{"compound": "rhombohedral Sc₂CO", "space_group": "R-3m", "method": "DFT (r2SCAN)", "formation energy [eV/atom]": -2.1}
{"compound": "NiPd3", "space_group": "Cmmm", "method": "PET-OMat-S (machine-learned potential)", "bulk modulus [GPa]": 162}
{"compound": "trigonal VZrPt₂S₈", "space_group": "P3m1", "system": "at p = 1 GPa", "method": "r2SCAN+D3(BJ)", "density of states within about 0.4 eV of the Fermi level [states/eV per atom]": 0.269, "spin polarisation near the Fermi level [%]": 67.72, "largest spin moment on one atom [μB]": 1.402}
{"compound": "cubic RbBaRhF₆", "space_group": "F-43m", "method": "GW (G0W0@r2SCAN)", "theoretical band gap [eV]": 6.2}
{"compound": "rhombohedral Ca₄N₂BrI", "space_group": "R-3m", "method": "DFT (r2SCAN)", "elastic Debye temperature [K]": 376.6}
{"compound": "Li2MgCl4", "space_group": "Cmmm", "method": "PET-OMat-S (machine-learned potential)", "shear modulus (Hill average) [GPa]": 13.71, "Young's modulus (Hill average) [GPa]": 34.56, "Poisson's ratio (Hill average)": 0.261, "longitudinal speed of sound in a polycrystal [km/s]": 4.456, "transverse speed of sound in a polycrystal [km/s]": 2.536, "elastic Debye temperature [K]": 309.0}
{"compound": "orthorhombic Pd₅Sn", "space_group": "Pmmn", "method": "hybrid DFT (HSE06)", "formation energy [eV/atom]": -0.5}
{"compound": "hexagonal Hf₂Sn", "space_group": "P6₃/mmc", "method": "hybrid DFT (HSE06)", "remark": "without LO-TO splitting", "highest zone-center phonon [cm-1]": 181}
{"compound": "orthorhombic SmAuGe", "space_group": "Cmc2₁", "method": "hybrid DFT (HSE06)", "density of states within about 0.4 eV of the Fermi level [states/eV per atom]": 0.536, "largest spin moment on one atom [μB]": 5.290}
{"compound": "trigonal NbTi₂O₆", "space_group": "P312", "method": "SevenNet-l3i5 (machine-learned potential)", "remark": "without LO-TO splitting", "highest zone-center phonon [cm-1]": 608}
{"compound": "hexagonal Hf₂N₂Se", "space_group": "P6₃/mmc", "method": "SCAN", "volume [Å³/atom]": 15}
{"compound": "orthorhombic Pd₄Ag₅", "space_group": "Immm", "system": "using the Pd₄Cu₅ cell parameters", "method": "DFT-PBEsol", "bulk modulus [GPa]": 400}
{"compound": "FeRh4Zn2Sn", "space_group": "P4/mmm", "method": "DFT-PBEsol", "bulk modulus [GPa]": 206}
{"compound": "cubic FeCo₇", "space_group": "Fm-3m", "system": "(001)-plane biaxial strain: +1%", "method": "DFT-PBEsol", "magnetic moment [μB/atom]": 1.7}
{"compound": "monoclinic ZrTeFI", "space_group": "Pm", "method": "HSE06+D3", "energy relative to the R3m order with 40% unlike pairs [meV/atom]": 13.58}
{"compound": "cubic Nb₂MoAl", "space_group": "Fm-3m", "method": "DFT (r2SCAN)", "theoretical band gap [eV]": 0.0}